RPBE//r2SCAN+rVV10 gives the reaction Hf(HCOO)2* + 2 F* → Hf vacancy + HfF2(HCOO)2(g) at a top Hf atom (originally bonded to 6 F) on amorphous-phase HfF4 (periodic surface cell, 1.39 nm² in area) (remark: not checked against measurements; one site of one small amorphous model) a desorption energy of the etching product of 0.79 eV.
r2SCAN ΔSCF on r2SCAN+rVV10 geometries gives a C atom (bonded to 3 F and C; one of 2 alike) of intact adsorbed hexafluoroacetylacetone (enol) on bare Cu(111) slab (surface coverage 1.14 nm⁻²) (remark: its lab check passed, but had no case like this) a C 1s core-level binding energy relative to EF (calibrated against one experimental peak) of 291.25 eV.
PBE0-D3(BJ)//ωB97X-D3(BJ) predicts that gaseous Rh(O)H⁺ (quartet, cation of: hydridooxorhodium) (remark: the doublet is spin-contaminated, so the true gap may differ much) has an electronic energy of the doublet relative to the quartet of 0.33 eV.
HSE06-D3(BJ)//r2SCAN+rVV10 gives the etch step CH2F2(g) → CH2F (on 1 Hf and 1 O) + F (on 1 Hf) (CH2F2 breaking its C-F bond) on clean amorphous HfO2 surface (periodic surface cell, 1.19 nm² in area) (remark: not checked against measurements; one patch of a glass that a learned potential made) an activation energy Ea, referenced to the adsorbed state of 0.82 eV, an apparent activation barrier relative to the separated reactants of -0.03 eV and a transition-state energy relative to the final state, ETS − EFS of 2.93 eV.
HSE06-D3(BJ)//r2SCAN+rVV10 predicts that the etch step (*O)3SiF + CF2(g) → (*O)2SiF-CF2-*O (CF2 inserting into the Si-O back bond) on amorphous SiO2 with 4.1 OH per nm² (at a site with one Si that starts bonded to F at 1.56, O at 1.61, O at 1.62 and O at 1.63 Å, whose 1.61 Å bond breaks, 1.45 nm² cell) (remark: not checked against measurements; one patch of a glass that a learned potential made; one site of one small amorphous model; the surface is metastable, as it has a lower form) has a ΔE_ads prior to reaction (< 0 when bound) of -0.37 eV, an E_rxn (product minus isolated reactants) of -0.69 eV and a relative energy of the product at the best site found (separated reactants as zero) of -1.84 eV.
hybrid DFT (HSE06) gives substitutional C on the Al site (CAl) in corundum (aluminium oxide) (charge state +1, C relaxed off-center) a distance r(C–O) to the 3 nearest O atoms adjacent to C or to its site before relaxation of 1.29 Å, a longitudinal force constant between C and each of the 3 nearest O atoms neighboring it or its starting site of 32.0 eV/Å², a carbon–oxygen separation for the 4th to 6th nearest O atoms in the combined coordination environment of C and its original site of 2.76 Å and a C–O stretching force constant for the 4th to 6th nearest O among the neighbors of C and of its initial site of -1.0 eV/Å².
hybrid DFT (HSE06) gives Se substituting for Mo in free-standing monolayer 2H-MoSe2 a stable charge state at midgap Fermi level of 0.00 e, a q_max (stable charge states) of 1 e and a lower end of the range of stable charges of -1 e.
DFT (r2SCAN) gives a free-standing (110) slab, 0.23 nm thick, of tungsten silicide (WSi2) [I4/mmm] (1 monolayer) (remark: not checked against measurements; magnetic here, unlike the bulk, perhaps spuriously) an energy ΔE above the bulk crystalline phase (T = 0 K) of 1.812 eV/atom and an excess energy normalized by the nominal surface area at 0 K of 2.46 J/m².
RPBE gives an interstitial N atom (N_i) in Al3Hf [I4/mmm] (TiAl3 prototype, Pearson symbol tI8) (remark: not checked against measurements) a ΔEf relative to the most stable N site (Al-rich limit set by E_f = 0 for a native defect) of 0.00 eV, a ΔEf relative to the most stable N site (Hf-rich limit set by E_f = 0 for a native defect) of 0.00 eV and a formation energy relative to the most stable N site, at the midpoint of the chemical potential range of 0.00 eV.
HSE06 on r2SCAN geometries gives an O atom (bonded to 1 In, 1 Ga and 2 Zn; 2.64 Å from the defect) at an O vacancy holding one H (charge -1; as H on metal; the missing O was bonded to 2 In and 1 Zn; nearest metals Zn at 1.4 Å, Ga at 1.5 Å, In at 2.4 Å, Zn at 2.9 Å and Zn at 3.5 Å) in melt-quenched amorphous InGaZnO4 (quench rate 3 K/ps) (remark: such values missed their lab check; a learned potential made the glass; metals trap two of the electrons, and in HSE06 such forms are almost never as stable as charge +1) a nuclear quadrupole coupling constant C_Q of ¹⁷O of 2.52 MHz.
RPBE predicts that the symmetric Σ17 [1-10] tilt boundary on (334) in IrAl with the CsCl structure (remark: not checked against measurements) has a grain boundary energy of 1.349 J/m².
PBE0-D3(BJ)//ωB97X-D3(BJ) predicts that gaseous Zr(MeCp)(OMe) (name: methoxo(methylcyclopentadienyl)zirconium) (remark: the singlet is spin-contaminated, so the true gap is probably about twice this) has an electronic energy of the singlet state with respect to the triplet state of 0.15 eV.
r2SCAN+rVV10 gives w-ZnO with a 180° domain wall on (21-30) (IDB* structure, kink-kink separation 2.5 cells, kink-mediated wall motion using the existing kinks, ε_biax = -2% (⊥ polar axis)) (remark: this method missed its lab check) a wall-normal expansion of 9 pm.
RPBE//rev-vdW-DF2 predicts that the reaction Rh(CH2CHCH2)* + O* → Rh(CH2CHCH)* + OH* on Rh(111) has an activation energy relative to the separately adsorbed reactants of 1.65 eV.
a collision-limit estimate on CCSD(T)//PBE0-D3(BJ) gives the gas-phase reaction Zr(OMe)3(OiPr) → Zr(OMe)2(OiPr) + OMe (remark: not checked against measurements) a common logarithm of an upper bound on the high-pressure-limit rate constant in s⁻¹ at 200 °C of -32.6, a common logarithm of an upper bound on the high-pressure-limit rate constant in s⁻¹ at 300 °C of -23.4 and a common logarithm of an upper bound on the high-pressure-limit rate constant in s⁻¹ at 400 °C of -16.9.
CCSD(T)//ωB97X-D3(BJ) gives the gas-phase dissociative ionization e⁻ + WF2Cl2 → WFCl2 + F⁺ + 2 e⁻ (remark: not checked against measurements) a thermochemical reaction threshold ΔE(0 K) of 22.26 eV.
PBEsol on r2SCAN geometries predicts that an extra Zn atom in amorphous Al2O3 (charge +2, mean over cells) (remark: not checked against measurements; a learned potential made the glass; a lower path may be missing) has an overall barrier to travel 10 Å from the most stable position of 2.44 eV.
rev-vdW-DF2 predicts that an antiparallel bilayer of WSi2N4 on MoSi2N4 in AbBcBbA CbBaBbC stacking (stacking sequence read from the bottom up, capital letters denote anions, lattice-matched by strain) (remark: not checked against measurements) has an energy of the valence band top measured from the vacuum level above of -5.364 eV and a CBM vs. vacuum (top surface) of -3.842 eV.
PBE0-D3(BJ) on r2SCAN+rVV10 geometries predicts that one H2 molecule in amorphous phase of Ta2O5 (min.-energy site, 1 cell, d(center–nearest atom) = 2.4 Å in pristine glass, min. contact d(H···O) = 2.21 Å) (remark: not checked against measurements; a learned potential made the glass) has an energy of solution from the gas phase (negative if energetically favourable) of 0.00 eV.
ωB97X-D3(BJ) predicts that gaseous Fe(CO)3(NCMe)⁺ (quartet, cation of: (acetonitrile)tricarbonyliron) (remark: a ground state's spin is unsure) has a Hirshfeld charge of the iron atom of 0.18 e, a Hirshfeld charge q(CO) of each carbonyl ligand of 0.17 e, a Hirshfeld charge on the acetonitrile ligand of 0.31 e, an integrated spin density on the Fe atom (Hirshfeld partitioning) of 2.77, a Hirshfeld spin population on each CO ligand of 0.05 and a Hirshfeld spin population on the acetonitrile ligand of 0.07.
rev-vdW-DF2//r2SCAN+rVV10 predicts that the reaction H* + H* → H2(g) (recombinative desorption) at two bonded surface atoms (Ge-H and Ge-H) on Ge(110) surface covered with adsorbed hydrogen (slab model with a 1.36 nm² lateral cell) (remark: r2SCAN+rVV10 missed its lab check on barriers) has a reaction barrier of 2.13 eV and a reverse reaction barrier relative to the adsorbed product state of 1.24 eV.
r2SCAN with semicore states predicts that an O atom (bonded to 2 In and 2 Zn at 1.93 to 2.37 Å) in amorphous In-Ga-Zn oxide (In:Ga:Zn = 4:1:1) (defect-free, quenched sample 1) (remark: such values missed their lab check; a learned potential made the glass) has a nuclear quadrupole coupling constant C_Q of ¹⁷O of -1.53 MHz.
hybrid DFT (HSE06) predicts that Au migration by the interstitial mechanism in 3C-SiC [F-43m] (path: the lowest for long-range travel, charge +1) (remark: not checked against measurements) has a lowest principal component of the activation elastic dipole tensor, transition state minus the orientation average of the ground state (positive if the crystal expands) of -10.4 eV, an intermediate principal value of the saddle-point elastic dipole tensor relative to the orientation-averaged ground state (positive = expansive) of -4.4 eV and a largest principal value of the saddle-point elastic dipole tensor relative to the orientationally averaged ground-state dipole tensor (positive for lattice expansion) of 22.3 eV.
DD-RSH-CAM predicts that F on O's site in Si2ON2 [Cmc21] (remark: the carriers may be the host's own; the host's gap may be too wide; this method missed its lab check) has a (+/−) transition level above the valence band of 5.10 eV and a (+/−) transition level below the conduction band of 3.01 eV.